DFT results

Formula	Symmetry	Method	Sizes of spin moments (with spin-orbit coupling, U) [μB]
UP2O6F2	P-3m1	r2SCAN+rVV10	1.57